Computed values

Crystal  Symmetry  System  Functional  Surface energy [J m⁻²]  measured
(101̄0)-oriented Y₃NiAl₃Si₂ surface  P6̄2m, #189  spin-restricted  r2SCAN  1.2  -
(100)-oriented rock-salt hafnium monocarbide surface  Fm3̄m, #225  -  r²SCAN+rVV10  2.1  HfC (phase not stated): mean surface energy 1.825 J/m² (1773 K, multiphase equilibrium)